a free-standing (112)-oriented anatase TiO2 film (I41/amd, 6 cation layers thick) (without adsorbed species) was studied in r2SCAN+rVV10 (remark: not checked against measurements; the k-mesh can miss a band edge), where its Eea relative to the bulk conduction-band edge (mean of both sides) equals 5.63 eV.
gaseous MoO2(acac)2 (10 Pa in 100 Pa of N2, acac: acetylacetonate) was studied in unimolecular rate theory on PBE0-D3(BJ) (remark: the same calculation in ωB97M-V missed its lab check on main-group rates), where its common logarithm of the total one-step unimolecular decomposition rate constant, in s⁻¹, at 100 °C equals -11.1, its common logarithm of the total one-step unimolecular decomposition rate constant, in s⁻¹, at 200 °C equals -6.2, its common logarithm of the total one-step unimolecular decomposition rate constant, in s⁻¹, at 300 °C equals -2.9, its common logarithm of the total one-step unimolecular decomposition rate constant, in s⁻¹, at 400 °C equals -0.6 and its temperature where the summed rate of all one-step unimolecular decomposition channels equals 0.01 s⁻¹ equals 335 °C.
Within B2GP-PLYP-D3(BJ)//ωB97X-D3(BJ), gaseous NMe2 (name: dimethylaminyl radical) (remark: not checked against measurements) is found to have a vertical ionization energy of 9.58 eV, an EA_vert of 0.28 eV and an anion vertical detachment energy of 0.54 eV.
the gas-phase dissociative electron attachment e⁻ + Hf(NMe2)(OEt) → Hf(OEt) + NMe2⁻ was studied in ωB97M-V//ωB97X-D3(BJ) (remark: not checked against measurements), where its 0 K thermochemical limit for the reaction equals 3.35 eV.
Within r2SCAN+rVV10, the reaction SiCl2(g) + H* → SiHCl2* (insertion in a surface bond) at a surface Si atom on H-saturated 4H-SiC(0001) (0.98 nm² supercell) is found to have a ZPE shift of the forward reaction barrier, from the adsorbed state of -0.01 eV, a zero-point energy correction to the transition-state energy relative to the separated reactants of -0.01 eV, a zero-point vibrational energy (ZPVE) correction to the adsorption energy of the reactant before it reacts of 0.00 eV and a zero-point vibrational contribution to the energy of reaction, with the separated reactants as the zero of energy and the product as the final state of 0.05 eV.
Within ωB97M-V//ωB97X-D3(BJ), the gas-phase ion-pair formation e⁻ + SiMe3(NHMe) → SiMe2(NHMe)⁺ + CH3⁻ + e⁻ (remark: not checked against measurements) is found to have a 0 K thermochemical limit for the reaction of 9.30 eV.
Within RPBE ΔSCF on r2SCAN+rVV10 geometries, a Cl atom (bonded to Ir of the surface) of reacted Cl2 (split into 2 × Cl (on Ir)) on 0.25 ML O(fcc)/Ir(111)-(2×2) (adsorbed at an areal density of 0.98/nm²) (remark: other products may be lower) is found to have a binding energy of the Cl 2p3/2 photoemission line (zero at the Fermi level, calibrated using one measured line) of 196.97 eV.
Si(CH3)3(OC(CH3)(CHC(CH3)(O)))* on Ni(111) was studied in optB88-vdW//rev-vdW-DF2 (remark: the same calculation in rev-vdW-DF2 missed its lab check), where its adsorbate binding energy (negative = attractive) equals -2.00 eV and its formation energy (gas-phase reference states: CH4, H2O, SiH4, H2) equals 3.53 eV.
perovskite SrTiO3 with 1 Hf for Ti in 4 formula units ((111) film at -2% biaxial strain, space group P1) was studied in r2SCAN+rVV10 (remark: not checked against measurements; for one orientation of the dopants), where its maximum deviation of oxygen from its ideal crystallographic position equals 0.40 Å.
the reaction cyclo[CH(SiI2)CHCHCHCH]* → (Cp)* + SiI2* on Co/Si-terminated CoSi(100) was studied in harmonic transition-state theory on optB88-vdW//rev-vdW-DF2 (remark: the same calculation in rev-vdW-DF2 missed its lab check on barriers; the barrier may be far too high, as the path may not begin at the reactant's lowest pose), where its log10 of the reverse rate constant in s⁻¹ at 300 °C, per site at unit coverages equals 5.4.
Within r2SCAN with HSE06 band edges, As on O's site in HfO2 (space group Pca21) (on the 4a site with 3 Hf + 1 O neighbours at a mean 2.21 Å) (remark: a charge may not be stable; the host's gap may be too narrow; this method missed its lab check) is found to have a (+1/0) CTL above the VBM of 3.18 eV, a (+1/0) CTL below the CBM of 2.90 eV, a (0/-1) CTL above the VBM of 3.29 eV and a (0/-1) CTL below the CBM of 2.79 eV.
Within r2SCAN+rVV10, the removal of one surface atom as H2O(g) on rearranged form of amorphous SiO2 with free OH, after adsorbing 2.8 HCl per nm² (1.45 nm² cell) (remark: not checked against measurements; a rebuilt layer, which a real surface needn't reach; an upper bound; one patch of a glass that a learned potential made) is found to have a ΔE_removal at the most favorable site found, with any ligands drawn from the surface of 0.72 eV.